First-principles data

rSCAN run on Pb2HfZrO6 (space group Fm-3m) (remark: doubtful: it includes the strain energy of another functional's geometry) finished: E_f = -2.78 eV atom⁻¹
TM run on VMn2Ge (space group P4/mmm) finished: E_f = -0.34 eV atom⁻¹
MACE-MPA-0 (machine-learned potential) run on Cu4SnO5 (space group I4/m) finished: E_f = -0.80 eV atom⁻¹
r²SCAN run on ScInAl2N4 (space group Cmmm) finished: E_f = -1.03 eV atom⁻¹
PET-OMat-S (machine-learned potential) run on Nb3VCo2Si4 (space group C2) finished: E_f = -0.64 eV atom⁻¹
r²SCAN run on In3Al2P4Sb (space group R3m) finished: E_f = -0.38 eV atom⁻¹
AM05 run on CsAlS2 (space group C2/c) finished: E_f = -1.28 eV atom⁻¹
GGA-PBEsol run on Y3AuZn2Al3 (space group P-62m) finished: E_f = -0.62 eV atom⁻¹
vdW-DF2 run on Sr2NiI (space group P2_1/m) (remark: doubtful: it includes the strain energy of another functional's geometry) finished: E_f = -0.94 eV atom⁻¹
HSE run on Hf4SnSe5Te5 (space group P3m1) (remark: doubtful: it includes the strain energy of another functional's geometry) finished: E_f = -1.05 eV atom⁻¹
WC run on Nb3TaTi4 (space group P4/mmm) (remark: doubtful: it includes the strain energy of another functional's geometry) finished: E_f = 0.09 eV atom⁻¹
DFT-LDA run on carbon diselenide (space group P-3m1) finished: E_f = 1.33 eV atom⁻¹
r2SCAN+D3(BJ)-ATM+SOC run on Cd3Mg2Se4Te (space group Imm2) finished: E_f = -0.97 eV atom⁻¹
DFT-LDA run on Ge7Si (space group P-43m) finished: E_f = 0.01 eV atom⁻¹
SCAN run on HfMoSiC3 (space group P3m1) (remark: doubtful: it includes the strain energy of another functional's geometry) finished: E_f = 0.03 eV atom⁻¹
SevenNet-l3i5 (machine-learned potential) run on Y2Fe2In (space group Cmmm) finished: E_f = -0.25 eV atom⁻¹
MACE-MPA-0 (machine-learned potential) run on PbTiTeO6 (space group P-6c2) finished: E_f = -1.95 eV atom⁻¹
HSE run on LiNbCoAl (space group F-43m) finished: E_f = -0.24 eV atom⁻¹
GGA-PBEsol run on Zr2IrRh3 (space group R-3m) finished: E_f = -0.64 eV atom⁻¹
PET-MAD-S 1.6 (machine-learned potential) run on yttrium disilicide (space group C2/m) finished: E_f = -0.58 eV atom⁻¹
LAK run on Cs4CdAs2 (space group R-3m) (remark: doubtful: it includes the strain energy of another functional's geometry) finished: E_f = -0.54 eV atom⁻¹
GGA-PBEsol run on CeRu2P2 (space group I4/mmm) finished: E_f = -1.05 eV atom⁻¹
r²SCAN run on La6InSn2 (space group P-62m) finished: E_f = -0.63 eV atom⁻¹
GGA-PBEsol run on LaCr2SiGeC (space group P4mm) finished: E_f = -0.46 eV atom⁻¹
GGA-PBEsol run on BaPb2Ag3O6 (space group C2/m) finished: E_f = -0.88 eV atom⁻¹
GGA-PBEsol run on NiFe (space group R-3m) finished: E_f = 0.01 eV atom⁻¹
HSE run on AuInGeS4 (space group I-4) finished: E_f = -0.38 eV atom⁻¹
r²SCAN run on Pb2FeMoO6 (space group I4/m) finished: E_f = -1.71 eV atom⁻¹
HSE run on LiUFe4Sb4 (space group Cmmm) (remark: doubtful: it includes the strain energy of another functional's geometry) finished: E_f = -0.13 eV atom⁻¹
GGA-PBEsol run on Ca4Al2Ge2AsP (space group Pm) finished: E_f = -0.77 eV atom⁻¹
WC run on BaV2PbO6 (space group P4/mmm) (remark: doubtful: it includes the strain energy of another functional's geometry) finished: E_f = -2.59 eV atom⁻¹
HSE run on Cd3SnSi2O8 (space group C2/m) finished: E_f = -1.78 eV atom⁻¹